1. monoclinic Hf2 O7 Y2 in C2/m, (0 1 0) facet, t_film = 9.4 Å: MACE-MPA-0 (machine-learned potential) γ_surf 1.26 J/m2
2. zinc-blende AlN, (1 1 0) facet, t_film = 6.2 Å: MEAM (force field) γ_surf 1.80 J/m2
3. orthorhombic As1 P1 Ta2 in Imm2, (0 1 0) facet, t_film = 6.8 Å: DFT-r2SCAN (remark: doubtful: it includes the strain energy of another functional's geometry) γ_surf 2.59 J/m2
4. MnP-type PdSi, (1 0 0) facet, t_film = 11.1 Å: MACE-MPA-0 (machine-learned potential) γ_surf 1.49 J/m2
5. monoclinic Al1 In2 N6 Sc3 in C2/m, (1 0 0) facet, t_film = 14.3 Å: PET-MAD-S 1.6 (machine-learned potential) γ_surf 2.22 J/m2
6. cubic BAs in F-43m, (1 1 0) facet, t_film = 5.1 Å: SevenNet-l3i5 (machine-learned potential) γ_surf 1.14 J/m2
7. D022 VPd3, (1 0 0) facet, t_film = 7.6 Å: CHGNet 0.3.0 (machine-learned potential) γ_surf 1.02 J/m2
8. FeB-type TiSi, (0 0 1) facet, t_film = 5.0 Å: DFT-r2SCAN γ_surf 2.53 J/m2
9. PtNiSi2 in P4mm, (110) surface, 9.2 Å film: DFT-PBEsol γ_surf 0.92 J/m2
10. orthorhombic S4 Sn1 Ti1 in Imma, (1 1 0) facet, t_film = 10.0 Å: MACE-MPA-0 (machine-learned potential) γ_surf 0.32 J/m2
11. rhombohedral Pb2 S1 Se1 in R-3m, (11-20) facet, t_film = 8.5 Å: MACE-MPA-0 (machine-learned potential) γ_surf 0.21 J/m2
12. orthorhombic Co1 Ni1 Si2 in Pmn21, (0 1 0) facet, t_film = 5.1 Å: DFT (LDA) γ_surf 2.99 J/m2
13. B1 HfN, (0 0 1) facet, t_film = 4.5 Å: AM05 (remark: doubtful: it includes the strain energy of another functional's geometry) γ_surf 1.62 J/m2
14. hexagonal Ag1 Pb1 Y1 in P-62m, (10-10) facet, t_film = 6.5 Å: DFT (LDA) (remark: doubtful: it includes the strain energy of another functional's geometry) γ_surf 1.42 J/m2
15. monoclinic Na2 S3 Zn2 in P21/c, (0 1 0) facet, t_film = 7.1 Å: DFT-PBEsol γ_surf 0.38 J/m2
16. α-PbO2-type GeO2 in Pbcn, (1 0 0) facet, t_film = 8.6 Å: MACE-MPA-0 (machine-learned potential) γ_surf 1.45 J/m2